Simulation summary

DD-r2SCAN run on diamond cubic Si (Fd-3m), C on Si's site next to a vacancy of Si, net spin 0 μB at charge 0 and 1 μB at charge -1 (remark: the spin is unsure; may be a broken-symmetry spin state; such values missed their lab check) finished: relaxation energy (charge 0, from the geometry of charge -1) = 0.11 eV, Huang Rhys factor (charge 0, from the geometry of charge -1) = 3.2, effective phonon energy (charge 0, along the 0/-1 configuration coordinate) = 34 meV, relaxation energy (charge -1, from the geometry of charge 0) = 0.11 eV, Huang Rhys factor (charge -1, from the geometry of charge 0) = 3.2, effective phonon energy (charge -1, along the 0/-1 configuration coordinate) = 35 meV
r2SCAN run on monoclinic HfO2 (P21/c), V_O-F_O pair, on O bonded to 4 Hf at 2.20 Å on average and O bonded to 3 Hf at 2.08 Å on average, magnetization 0 μB per cell at charge +1 and 1 μB per cell at charge 0 (remark: from an extrapolated curve; such values missed their lab check) finished: relaxation energy (charge 0, from the geometry of charge +1) = 0.67 eV, Huang Rhys factor (charge 0, from the geometry of charge +1) = 18
HISS run on bixbyite In2O3 (Ia-3), vanadium (V, which isn't a vacancy) on In's site, on the In site with 6 O neighbours at a mean 2.19 Å, net spin 1 μB at charge +1 and 2 μB at charge 0 (remark: such values missed their lab check) finished: relaxation energy (charge +1, from the geometry of charge 0) = 1.19 eV, Huang Rhys factor (charge +1, from the geometry of charge 0) = 22, effective phonon energy (charge +1, along the +1/0 configuration coordinate) = 52 meV, relaxation energy (charge 0, from the geometry of charge +1) = 1.36 eV, Huang Rhys factor (charge 0, from the geometry of charge +1) = 27, effective phonon energy (charge 0, along the +1/0 configuration coordinate) = 47 meV
r2SCAN run on α-quartz SiO2 (P3221), point defect Ga_Si, μ_tot(q = 0) = 1 μB, μ_tot(q = -1) = 0 μB (remark: from an extrapolated curve; such values missed their lab check) finished: relaxation energy (charge 0, from the geometry of charge -1) = 0.53 eV, Huang Rhys factor (charge 0, from the geometry of charge -1) = 8.1
r2SCAN run on wurtzite GaN (P63mc), Na on Ga's site, net spin 3 μB at charge +1 and 2 μB at charge 0 (remark: the spin is unsure; such values missed their lab check) finished: relaxation energy (charge +1, from the geometry of charge 0) = 0.26 eV, Huang Rhys factor (charge +1, from the geometry of charge 0) = 5.8, effective phonon energy (charge +1, along the +1/0 configuration coordinate) = 28 meV, relaxation energy (charge 0, from the geometry of charge +1) = 0.28 eV, Huang Rhys factor (charge 0, from the geometry of charge +1) = 5.4, effective phonon energy (charge 0, along the +1/0 configuration coordinate) = 34 meV
HISS run on beta-Si3N4 (P63/m), interstitial Ir, net spin 1 μB at charge -2 and 0 μB at charge -3, in a metastable form at charge -3 (remark: one charge is never the lowest (negative U); such values missed their lab check) finished: relaxation energy (charge -2, from the geometry of charge -3) = 0.72 eV, Huang Rhys factor (charge -2, from the geometry of charge -3) = 9.9, effective phonon energy (charge -2, along the -2/-3 configuration coordinate) = 61 meV, relaxation energy (charge -3, from the geometry of charge -2) = 0.82 eV, Huang Rhys factor (charge -3, from the geometry of charge -2) = 10, effective phonon energy (charge -3, along the -2/-3 configuration coordinate) = 69 meV
DD-r2SCAN run on InGaZnO4 (P2/m), V_O-V_In pair, ordered cation sublattice, sites In(6 O, d̄ = 2.19 Å) and O(3 In + 1 Zn, d̄ = 2.12 Å), M = 1 μB at q = +2 and 2 μB at q = +1, metastable state for q = +1 (remark: one charge is never the lowest (negative U); from an extrapolated curve; such values missed their lab check) finished: relaxation energy (charge +1, from the geometry of charge +2) = 0.85 eV, Huang Rhys factor (charge +1, from the geometry of charge +2) = 39
DD-r2SCAN run on monoclinic ZrO2, point defect Te_O, 3-coordinate O site, mean O–Zr bond length 2.09 Å, spin-only moments 0 μB (charge +2) and 1 μB (charge +1), charge +1 in a higher-lying local minimum (remark: it has rearranged away from the named sites; one charge is never the lowest (negative U); such values missed their lab check) finished: relaxation energy (charge +2, from the geometry of charge +1) = 1.63 eV, Huang Rhys factor (charge +2, from the geometry of charge +1) = 52, effective phonon energy (charge +2, along the +2/+1 configuration coordinate) = 28 meV, relaxation energy (charge +1, from the geometry of charge +2) = 1.61 eV, Huang Rhys factor (charge +1, from the geometry of charge +2) = 62, effective phonon energy (charge +1, along the +2/+1 configuration coordinate) = 23 meV
r2SCAN run on hexagonal La2O3 (P-3m1), Zn on La's site, net spin 0 μB at charge -1 and 1 μB at charge -2 (remark: one charge is never the lowest (negative U); such values missed their lab check) finished: relaxation energy (charge -1, from the geometry of charge -2) = 1.51 eV
DD-r2SCAN run on α-Al2O3 (R-3c), point defect P_Al, μ_tot(q = -3) = 1 μB, μ_tot(q = -4) = 0 μB (remark: one charge is never the lowest (negative U); an unsure charge correction; such values missed their lab check) finished: relaxation energy (charge -3, from the geometry of charge -4) = 1.89 eV, Huang Rhys factor (charge -3, from the geometry of charge -4) = 45, effective phonon energy (charge -3, along the -3/-4 configuration coordinate) = 36 meV, relaxation energy (charge -4, from the geometry of charge -3) = 2.13 eV, Huang Rhys factor (charge -4, from the geometry of charge -3) = 46, effective phonon energy (charge -4, along the -3/-4 configuration coordinate) = 41 meV
DD-r2SCAN run on zinc-blende SiGe (F-43m), point defect Hg_Si, ordered alloy, total magnetic moment 1 μB for q = -1 and 0 μB for q = -2 (remark: such values missed their lab check) finished: relaxation energy (charge -1, from the geometry of charge -2) = 0.09 eV, Huang Rhys factor (charge -1, from the geometry of charge -2) = 5.7, effective phonon energy (charge -1, along the -1/-2 configuration coordinate) = 15 meV, relaxation energy (charge -2, from the geometry of charge -1) = 0.13 eV, Huang Rhys factor (charge -2, from the geometry of charge -1) = 7.5, effective phonon energy (charge -2, along the -1/-2 configuration coordinate) = 17 meV
DD-r2SCAN run on HfZrO4 (Pc), point defect V_Zr, total magnetic moment 0 μB for q = -2 and 1 μB for q = -3, metastable configuration at q = -2 (remark: a lower electronic state was found; one charge is never the lowest (negative U); from an extrapolated curve; such values missed their lab check) finished: relaxation energy (charge -3, from the geometry of charge -2) = 4.49 eV, Huang Rhys factor (charge -3, from the geometry of charge -2) = 150
r2SCAN run on beta-Ga2O3 (C2/m), point defect As_O, 4-coordinate O site, mean O–Ga bond length 2.01 Å, spin-only moments 0 μB (charge +3) and 1 μB (charge +2), charge +2 in a higher-lying local minimum (remark: it has rearranged away from the named sites; one charge is never the lowest (negative U); such values missed their lab check) finished: relaxation energy (charge +3, from the geometry of charge +2) = 1.72 eV, Huang Rhys factor (charge +3, from the geometry of charge +2) = 49, effective phonon energy (charge +3, along the +3/+2 configuration coordinate) = 31 meV, effective phonon energy (charge +2, along the +3/+2 configuration coordinate) = 31 meV
HISS run on diamond-cubic Ge (Fd-3m), point defect Os_Ge, μ_tot(q = 0) = 0 μB, μ_tot(q = -1) = 1 μB (remark: such values missed their lab check) finished: relaxation energy (charge 0, from the geometry of charge -1) = 0.13 eV, Huang Rhys factor (charge 0, from the geometry of charge -1) = 10, effective phonon energy (charge 0, along the 0/-1 configuration coordinate) = 13 meV, relaxation energy (charge -1, from the geometry of charge 0) = 0.12 eV, Huang Rhys factor (charge -1, from the geometry of charge 0) = 10, effective phonon energy (charge -1, along the 0/-1 configuration coordinate) = 12 meV
HISS run on 4H-SiC (P63mc), point defect Tc_Si, hexagonal Si site, spin moment 1 μB in charge state 0 and 0 μB in charge state -1 (remark: such values missed their lab check) finished: relaxation energy (charge 0, from the geometry of charge -1) = 0.28 eV, Huang Rhys factor (charge 0, from the geometry of charge -1) = 3.6, effective phonon energy (charge 0, along the 0/-1 configuration coordinate) = 66 meV, relaxation energy (charge -1, from the geometry of charge 0) = 0.27 eV, Huang Rhys factor (charge -1, from the geometry of charge 0) = 3.5, effective phonon energy (charge -1, along the 0/-1 configuration coordinate) = 65 meV
r2SCAN run on hafnon (HfSiO4), point defect V_Si, total magnetic moment 4 μB for q = +2 and 3 μB for q = +1, metastable configuration at q = +1 (remark: the same atoms are lower as another defect; from an extrapolated curve; such values missed their lab check) finished: relaxation energy (charge +2, from the geometry of charge +1) = 1.11 eV
HISS run on wurtzite AlN, V_Al-Be_Al pair, μ_tot(q = 0) = 0 μB, μ_tot(q = -1) = 1 μB (remark: the spin is unsure; may be a broken-symmetry spin state; such values missed their lab check) finished: relaxation energy (charge 0, from the geometry of charge -1) = 0.89 eV, Huang Rhys factor (charge 0, from the geometry of charge -1) = 14, effective phonon energy (charge 0, along the 0/-1 configuration coordinate) = 58 meV, relaxation energy (charge -1, from the geometry of charge 0) = 0.76 eV, Huang Rhys factor (charge -1, from the geometry of charge 0) = 11, effective phonon energy (charge -1, along the 0/-1 configuration coordinate) = 58 meV